| crystal | system | functional | remark | molecular ΔE_ads (negative for binding) [eV] |
|---|---|---|---|---|
| amorphous Si3N4 with 4.3 NH2 and 4.3 NH per nm² | bis(ethylcyclopentadienyl)ruthenium adsorbed on a full inhibitor layer of butylamine (bound by BuNH2 → C4H11N*; 1.7 per nm²), 1.16 nm² cell | r²SCAN+rVV10 | not checked against measurements; one patch of a glass that a learned potential made; the reference layer relaxed to a lower form; the slab has a lower form | -1.11 |
| a-Al2O3 (7.2 OH/nm²) | MoCl5 adsorbed on a full inhibitor layer of butylsilane (bound by SiH3(nBu) + H* → SiC4H11* + H2; 2.7 per nm²), less one molecule per cell,, 1.11 nm² periodic slab model | r²SCAN+rVV10 | not checked against measurements; one patch of a glass that a learned potential made; the slab has a lower form | -1.27 |
| hydroxylated monoclinic ZrO2(-111), with 4.5 bridging OH per nm² | tetrakis(dimethylamido)hafnium adsorbed on a full inhibitor layer of acetic acid (bound by AcOH + OH* → C2H3O2* + H2O; 4.5 per nm²), less one molecule per cell,, 1.33 nm² cell | optB88-vdW//r²SCAN+rVV10 | not checked against measurements | -1.24 |
| clean TiN(100) | tricarbonyl(trimethylenemethane)ruthenium adsorbed on a full inhibitor layer of 3-hexyne (bound by hexyne → C6H9* + ½ H2; 2.8 per nm²), less one molecule per cell,, 1.78 nm² periodic slab model | rev-vdW-DF2//r²SCAN+rVV10 | not checked against measurements; its electronic state is in doubt | -0.69 |
| AlN(0001), with NH2 on three in four of the top Al atoms and NH3 on the rest | tricarbonyl(2,3-dimethylbutadiene)ruthenium adsorbed, 1.00 nm² cell | rev-vdW-DF2//r²SCAN+rVV10 | not checked against measurements; the polar slab has an unscreened field | -0.56 |
| a-HfO2 (6.7 OH/nm²) | MoO2Cl2 adsorbed on a full inhibitor layer of trimethoxy(propyl)silane (bound by Si(nPr)(OMe)3 + H* → SiC5H13O2* + CH4O; 2.5 per nm²), 1.19 nm² periodic slab model | r²SCAN+rVV10 | not checked against measurements; one patch of a glass that a learned potential made | -0.39 |
| clean (111) facet of Cu | H2O adsorbed on a full inhibitor layer of 2,2,6,6-tetramethyl-3,5-heptanedione (enol) (bound by Hthd → C11H19O2* + ½ H2; 1.3 per nm²), 1.48 nm² periodic slab model | RPBE//r²SCAN+rVV10 | r2SCAN+rVV10 missed its lab check on layers' densities and losses; includes a rearrangement of the surface | -0.30 |
| bare Mo(110) | tricarbonyl(trimethylenemethane)ruthenium adsorbed on a full inhibitor layer of aniline (bound by aniline → C6H6N* + ½ H2; 2.6 per nm²), 1.54 nm² cell | optB88-vdW//r²SCAN+rVV10 | not checked against measurements | -0.60 |
| clean (110) facet of W | NH3 adsorbed on a full inhibitor layer of (dimethylamino)trimethylsilane (bound by SiMe3(NMe2) → SiC5H14N* + ½ H2; 2.0 per nm²), 1.48 nm² periodic slab model | optB88-vdW//r²SCAN+rVV10 | r2SCAN+rVV10 missed its lab check on layers' densities and losses; includes a rearrangement of the surface | -0.38 |
| Cu2O(100) with a bridging OH density of 5.6 nm⁻², as a model of the native oxide on Cu | MoCl5 adsorbed on a full inhibitor layer of acetic acid (bound by AcOH + OH* → C2H3O2* + H2O; 5.6 per nm²), 1.43 nm² periodic slab model | rev-vdW-DF2//r²SCAN+rVV10 | not checked against measurements; its electronic state is in doubt | -0.60 |
| O-precovered Ru(0001) (θ = 0.25 ML, hcp hollows, 2×2 structure) | HfCl4 adsorbed, 1.01 nm² periodic slab model | RPBE//r²SCAN+rVV10 | not checked against measurements | -0.33 |
| Si(100)-(2×1), with one H on each dimer atom | MoOCl4 adsorbed, 1.18 nm² cell | optB88-vdW//r²SCAN+rVV10 | not checked against measurements; an electron probably moves on adsorption | -0.92 |
| a-SiO2 (4.1 OH/nm²) | Mo(C6H6)2 adsorbed on a full inhibitor layer of (dimethylamino)trimethylsilane (bound by SiMe3(NMe2) + H* → SiC3H9* + C2H7N; 2.8 per nm²), less one molecule per cell,, 1.45 nm² periodic slab model | r²SCAN+rVV10 | not checked against measurements; a structure isn't fully relaxed; one patch of a glass that a learned potential made; the slab has a lower form | -0.71 |
| clean C54-TiSi2(001) surface | tetrakis(dimethylamido)hafnium adsorbed on a full inhibitor layer of 3-hexyne (bound by hexyne → C6H9* + H*; 2.6 per nm²), 1.57 nm² periodic slab model | r²SCAN+rVV10 | not checked against measurements; the slab has a lower form | -0.68 |
| a-Ta2O5 (4.7 OH/nm²) | HfCl4 adsorbed on a full inhibitor layer of acetic acid (bound by AcOH + OH* → C2H3O2* + H2O; 3.9 per nm²), 1.27 nm² periodic slab model | rev-vdW-DF2//r²SCAN+rVV10 | not checked against measurements; one patch of a glass that a learned potential made; the slab has a lower form | -1.53 |